Calculations on ordered Ga<sub>0.875</sub>Al<sub>0.125</sub>P (P-4m2) (+2.4% biaxial strain in the (001) plane, other dimensions held) with r2SCAN+D3(BJ) yield a directionally averaged hole effective mass (harmonic mean) of 0.236 m_0, a strain energy per atom of 14.23 meV atom⁻¹ and a ⟨σ<sub>∥</sub>⟩ (tension positive) of 4.506 GPa.